Formula, Space group, System, Theory, Remark, Result
TaPdNi₂, P4/mmm, -, r2SCAN, -, density of states N(E) averaged over approximately EF ± 0.2 eV 1.110 states/eV per atom; mean carrier speed at the Fermi energy 2.191 10⁵ m/s; C11 350.5 GPa; C12 140.8 GPa; C13 205.8 GPa; C33 283.9 GPa
D022 NbPd₃, -, (110) plane strained biaxially by +1.5%, r2SCAN, -, density of states N(E) averaged over approximately EF ± 0.2 eV 0.463 states/eV per atom; mean carrier speed at the Fermi energy 4.675 10⁵ m/s; strain-induced change in total energy 7.949 meV atom⁻¹; average in-plane stress (tensile positive) 5.557 GPa
Ba₂ScO₄, I4/mmm, -, LDA, -, density of states N(E) averaged over approximately EF ± 0.2 eV 1.167 states/eV per atom
HfAuAg, I4mm, -, OFR2, -, density of states N(E) averaged over approximately EF ± 0.2 eV 0.508 states/eV per atom; mean carrier speed at the Fermi energy 2.458 10⁵ m/s
V₂Ir₃Zn, P4/mmm, -, vdW-DF-cx, -, density of states N(E) averaged over approximately EF ± 0.2 eV 0.882 states/eV per atom
LaPtPd₂Ga₂, Cmmm, (010) plane strained biaxially by -3.6%, mBEEF, -, density of states N(E) averaged over approximately EF ± 0.2 eV 0.497 states/eV per atom
AuPt5, C2/m, at 16 GPa, HSE06, -, density of states N(E) averaged over approximately EF ± 0.2 eV 0.967 states/eV per atom
Fe₄Co₄PtNi, Amm2, under uniaxial strain of -3% in the [001] direction, PBEsol, -, density of states N(E) averaged over approximately EF ± 0.2 eV 1.143 states/eV per atom; electron spin polarization in an energy window around EF -34.77 %; largest local magnetic moment (spin contribution) 2.600 Bohr magnetons; strain-induced change in total energy 4.739 meV atom⁻¹; longitudinal stress in uniaxial tension (+) or compression (−) -3.885 GPa
MgGe₂, R3̄m, -, PBEsol, -, density of states N(E) averaged over approximately EF ± 0.2 eV 0.266 states/eV per atom; mean carrier speed at the Fermi energy 7.897 10⁵ m/s; Hill shear modulus 28.67 GPa; Young's modulus (Voigt–Reuss–Hill average) 73.50 GPa; C11 103.7 GPa; C12 32.49 GPa
Sn3Si2, R-3m, -, PBEsol, -, density of states N(E) averaged over approximately EF ± 0.2 eV 0.068 states/eV per atom
Ge₆SiC, P3m1, (0001) plane strained biaxially by -1.2%, GFN1-xTB (tight binding), -, density of states N(E) averaged over approximately EF ± 0.2 eV 0.127 states/eV per atom; strain-induced change in total energy 3.241 meV atom⁻¹; average in-plane stress (tensile positive) -2.079 GPa
YCo, Cmcm, under uniaxial strain of -2% in the [100] direction, mBEEF, -, density of states N(E) averaged over approximately EF ± 0.2 eV 0.887 states/eV per atom; mean carrier speed at the Fermi energy 1.952 10⁵ m/s; strain-induced change in total energy 1.299 meV atom⁻¹; longitudinal stress in uniaxial tension (+) or compression (−) -1.106 GPa
Ge₆O, P3̄1m, -, r2SCAN-L, doubtful, density of states N(E) averaged over approximately EF ± 0.2 eV 0.460 states/eV per atom
DyFe₃B₂, P6/mmm, -, PBEsol+SOC, -, density of states N(E) averaged over approximately EF ± 0.2 eV 1.502 states/eV per atom; largest local magnetic moment (spin contribution) 4.606 Bohr magnetons; highest atom-resolved orbital moment mL in absolute value 2.325 Bohr magnetons
ScCu5, F-43m, -, HSE06, -, density of states N(E) averaged over approximately EF ± 0.2 eV 0.460 states/eV per atom
HfTi₂Se₆, C2/m, -, PBEsol, -, density of states N(E) averaged over approximately EF ± 0.2 eV 0.452 states/eV per atom
TaNbMn2Ni4, P4/mmm, +1% uniaxial strain along [001], optB86b-vdW, -, density of states N(E) averaged over approximately EF ± 0.2 eV 0.754 states/eV per atom; electron spin polarization in an energy window around EF -35.98 %; largest local magnetic moment (spin contribution) 2.238 Bohr magnetons
TaTiSi, P4/nmm, at the lattice parameters of ZrTiSi, r2SCAN+rVV10, -, density of states N(E) averaged over approximately EF ± 0.2 eV 0.540 states/eV per atom
Al3Mo2Cu, P4/mmm, on the lattice of Ti3Mo2Cu, rev-vdW-DF2, -, density of states N(E) averaged over approximately EF ± 0.2 eV 0.872 states/eV per atom
Au₅Zn₃, P4/mmm, "under biaxial strain of +1.5% in the (001) plane, other dimensions fixed", LDA, -, density of states N(E) averaged over approximately EF ± 0.2 eV 0.236 states/eV per atom
Au₉Li, Pmmm, -, r2SCAN, -, density of states N(E) averaged over approximately EF ± 0.2 eV 0.267 states/eV per atom
RuPd3Ge4, Pm, -, LDA, -, density of states N(E) averaged over approximately EF ± 0.2 eV 0.362 states/eV per atom
MnCoPd₂Ni₂, P2/m, -, r2SCAN, -, density of states N(E) averaged over approximately EF ± 0.2 eV 0.642 states/eV per atom; electron spin polarization in an energy window around EF -52.96 %; Hill shear modulus 54.03 GPa; Young's modulus (Voigt–Reuss–Hill average) 146.6 GPa; largest local magnetic moment (spin contribution) 3.730 Bohr magnetons; Voigt-Reuss-Hill Poisson ratio ν_VRH 0.357
ZrOTe, P6₃mc, -, LDA (VWN), -, density of states N(E) averaged over approximately EF ± 0.2 eV 0.289 states/eV per atom